Computed values

[r²SCAN+U] Ni2SiO4 (Imma, No. 74), V_O^0 defect, oxygen-rich environment: defect formation energy = 4.71 eV